Ba2Zn2As2O (P63/mmc), neutral Zn vacancy, Zn-rich by r2SCAN meta-GGA => unrelaxed defect formation energy 2.90 eV, total moment difference (final − initial) 0.0 μ_B
Tb3ONSe2 (C2/m), F-for-O substitution by HSE06 hybrid DFT (remark: 4f levels left out) => (0/1+) level relative to the valence band maximum 2.88 eV, donor ionization energy (0/1+) 0.06 eV
AuAsS (Pca21), P-for-S substitution by r2SCAN+rVV10 with HSE06 band edges => acceptor ionization energy (1-/0) 0.15 eV, (1-/0) level's depth below the conduction band minimum 0.70 eV
CaYCuTeSe2 (Cmcm), N-for-Se substitution, at the chemical potential limit most favorable to the defect by r2SCAN+rVV10 with HSE06 band edges => defect formation energy E^f for a mid-gap Fermi level 2.20 eV
TiTeSe (P-3m1), random alloy by r2SCAN+rVV10 => average first-neighbour Ti–Te interatomic distance 2.77 Å, average first-neighbour Ti–Se interatomic distance 2.55 Å
Cu4TiTe4 (I-42m), (101)-oriented surface, top layer half a plane of Cu, then Te, from the bulk band edges by HSE06 hybrid DFT => ionisation energy 5.1 eV
lithium niobite (LiNbO2) (R3m), F-for-O substitution, 3a site at (0, 0, 0.42) by r2SCAN with HSE06 band edges (remark: further charges may be stable) => full width at half maximum of the emission band at 300 K for hole capture at charge 0 0.45 eV
PZT 50/50 (Pb2ZrTiO6) (R3m), H-for-O substitution, 9b lattice site, (x, y, z) = (0.17, 0.83, 0.29), growth limit where this defect forms most easily by r2SCAN with HSE06 band edges => defect formation energy E^f for a mid-gap Fermi level 1.76 eV
Sr2NbN3 (C2/c), (010) surface, ending in 2 Sr over 2 N, from the bulk band edges by r2SCAN meta-GGA => electron affinity χ -0.2 eV
ErPtIn (P-62m), (0001)-oriented surface, top layer Er3Pt, then Pt2In3 and, on the other side, top layer Pt2In3, then Er3Pt by r2SCAN meta-GGA => mean E_surf 1.41 J/m², mean direction-averaged surface stress (tensile positive) 1.1 N/m
Mg2OSe (Pmmn), self-trapped electron by r2SCAN meta-GGA (remark: no self-trapped carrier was found) => energy gain of the trapped state over the delocalized state 0.00 eV
2H-tungsten diselenide (P63/mmc), Re-for-W substitution adjacent to a N-for-Se substitution by HSE06 hybrid DFT => total magnetisation (charge state 0) 0 μ_B
zinc oxide (ZnO), Li-for-Zn substitution adjacent to a F-for-O substitution by r2SCAN meta-GGA (remark: Li_Zn probably holds its hole too weakly here) => Eb (F_O^{•} + Li_Zn′ → (F_O–Li_Zn)^{×}, positive means attraction) 0.85 eV
C8H4F3N (P21/c), S on F's site, site 4e at 0.2 0.61 0.25 by HSE06 hybrid DFT => (0/1+) level relative to the valence band maximum 1.41 eV, donor ionization energy (0/1+) 3.35 eV, acceptor ionization energy (1-/0) 2.87 eV, (1-/0) level's depth below the conduction band minimum 1.90 eV
β-silver metavanadate (Cm), O self-interstitial by HSE06 hybrid DFT => (0/1+) level relative to the valence band maximum 0.51 eV, donor ionization energy (0/1+) 2.34 eV, (2-/0) level relative to the valence band maximum 1.98 eV, (2-/0) level's depth below the conduction band minimum 0.87 eV
Y4AsSe3 (Pm-3m), neutral vacant As site, As-rich limit by r2SCAN meta-GGA => unrelaxed defect formation energy 4.19 eV
C6H3Li2N3O7 (P21), (101)-oriented surface, top layer O, then Li and OH, from the bulk band edges by r2SCAN+rVV10 => electron affinity χ 4.1 eV
TeSeO4 (Cc), (010)-oriented surface, top layer O, then TeO2 by r2SCAN meta-GGA => depth of empty surface states below the conduction band minimum 0.10 eV, mean of the two principal surface stresses (tension positive) -0.1 N/m
K2GeSe3 (P-1), Br-for-Se substitution, Wyckoff position 2i (0.37, 0.81, 0.92), at the chemical potential limit that most favours the defect by r2SCAN+rVV10 with HSE06 band edges => charge-state +1 formation energy (EF at the VB maximum) -0.27 eV, charge-state 0 formation energy (EF at the VB maximum) 1.18 eV, charge-state -1 formation energy (EF at the VB maximum) 2.82 eV
trigonal lithium hexafluorozirconate, (0001)-oriented surface, top layer half a plane of Li, then 3 F by r2SCAN meta-GGA => outward relaxation of surface Li atoms relative to the slab center -0.54 Å
bixbyite yttria, Si-for-Y substitution adjacent to a Si-for-Y substitution by r2SCAN meta-GGA => Eb (Si_Y^{•} + Si_Y^{••} → (Si_Y–Si_Y)^{•••}, positive means attraction) 0.56 eV, Eb (Si_Y^{•} + Si_Y^{•} → (Si_Y–Si_Y)^{••}, positive means attraction) 0.70 eV
Y3Mg7Ru (P63/mmc), dilute Rh solute by r2SCAN meta-GGA (remark: it replaces Ru) => solution energy at the solubility limit 0.07 eV, volume change of the host lattice 1.0 Å³ per solute atom
KNaSmTaO5 (P4/nmm), Na vacancy by r2SCAN with HSE06 band edges => zero-phonon line energy E_ZPL for capture of an electron by the defect with charge 0 3.93 eV, structural relaxation energy after a defect of charge 0 captures an electron 1.84 eV, average phonon energy for electron capture in charge state 0 48 meV, lower-bound estimate of the Huang–Rhys parameter S for electron trapping in charge state 0 38.4, classical electron capture barrier for charge state 0 0.59 eV, luminescence band maximum for radiative capture of an electron by the defect with charge 0 2.09 eV
Ag2Zn (I4/mmm), (001)-oriented surface, top layer Ag, then Zn by r2SCAN meta-GGA => mean of the two principal surface stresses (tension positive) 1.4 N/m